amorphous InGaZnO4, O atom (bonded to 1 In and 2 Ga; 3.47 Å from the defect) at interstitial H (charge -1; as H on metal; nearest metals Ga at 1.8 Å, In at 2.0 Å, Zn at 2.3 Å, Ga at 2.9 Å and In at 3.2 Å) by HSE06 on r²SCAN geometries (remark: such values missed their lab check; a learned potential made the glass; usually not the lowest form at this charge; includes a lasting rearrangement of the glass) => electric quadrupole coupling constant C_Q of the O-17 nucleus 5.90 MHz
amorphous In-Ga-Zn oxide (In:Ga:Zn = 3:1:2), O atom (bonded to 2 In and 1 Zn at 1.91 to 2.12 Å), defect-free, quenched sample 3 by r²SCAN (remark: such values missed their lab check; a learned potential made the glass; the sign means little, as η is near 1) => electric quadrupole coupling constant C_Q of the O-17 nucleus 3.05 MHz, EFG asymmetry parameter η 1
amorphous mixed oxide of indium, gallium and zinc in the atomic proportions 10:1:1, O atom (bonded to 3 In; 2.66 Å from the defect) at an O vacancy holding one H (charge -1; as H on metal; the missing O was bonded to 3 In and 1 Zn; nearest metals In at 1.7 Å, In at 2.0 Å, In at 2.3 Å, In at 3.5 Å and In at 3.9 Å) by LAK on r²SCAN geometries (remark: such values missed their lab check; a learned potential made the glass; it may ionize in a larger cell; metals trap two of the electrons, and in HSE06 such forms are almost never as stable as charge +1) => electric quadrupole coupling constant C_Q of the O-17 nucleus 4.49 MHz
amorphous InGaO_x (In/Ga = 2/1), O atom (bonded to 1 In and 2 Ga; 3.54 Å from the defect) at interstitial H (charge -1; as a hydroxyl; nearest metals Ga at 2.4 Å, In at 2.5 Å, Ga at 2.6 Å, In at 2.6 Å and In at 2.7 Å) by LAK on r²SCAN geometries (remark: such values missed their lab check; a learned potential made the glass; metals trap two of the electrons, and in HSE06 such forms are almost never as stable as charge +1) => electric quadrupole coupling constant C_Q of the O-17 nucleus -3.85 MHz
amorphous mixed oxide of indium, gallium and zinc in the atomic proportions 4:2:3, O atom (bonded to 4 In; 3.99 Å from the defect) at an O vacancy holding one H (charge +1; as H on metal; the missing O was bonded to 3 In and 1 Zn; nearest metals In at 2.1 Å, In at 2.3 Å, Zn at 2.3 Å, In at 2.4 Å and Zn at 3.2 Å) by r²SCAN (remark: such values missed their lab check; a learned potential made the glass) => electric quadrupole coupling constant C_Q of the O-17 nucleus -3.33 MHz, EFG asymmetry parameter η 0.31
amorphous mixed oxide of indium, gallium and zinc in the atomic proportions 1:4:1, O atom (bonded to 1 In and 2 Ga at 1.83 to 2.15 Å), quenched sample no. 2, free of defects by r²SCAN (remark: such values missed their lab check; a learned potential made the glass) => electric quadrupole coupling constant C_Q of the O-17 nucleus 4.89 MHz, EFG asymmetry parameter η 0.14
amorphous In-Ga-Zn oxide (In:Ga:Zn = 1:2:1), O atom (bonded to 2 In, 1 Ga and 1 Zn; 3.93 Å from the defect) at interstitial H (charge -1; as a hydroxyl; nearest metals Ga at 2.4 Å, In at 2.5 Å, Ga at 2.8 Å, Ga at 2.9 Å and In at 3.0 Å) by r²SCAN (remark: such values missed their lab check; a learned potential made the glass; it may ionize in a larger cell; metals trap two of the electrons, and in HSE06 such forms are almost never as stable as charge +1; includes a lasting rearrangement of the glass) => electric quadrupole coupling constant C_Q of the O-17 nucleus 3.52 MHz, EFG asymmetry parameter η 0.48